First-principles data

[HSE06] three-Ga-backed N dangling-bond trap near the HfO2-on-GaN(0001) interface, 1.2 Å into the GaN from interface 2, the N face, (000-1), of GaN against HfO2, total charge +1, reaction: among the atoms of N-H + H on an anion, a step that breaks N-H and O-H and forms N-H and O-H (remark: one path at one site in one model; not checked against measurements): energy of the initial state relative to the neutral dangling bond alone, H2 in the gas and a hole at the valence edge of GaN = -4.08 eV, energy of the final state relative to the neutral dangling bond alone, H2 in the gas and a hole at the valence edge of GaN = -4.08 eV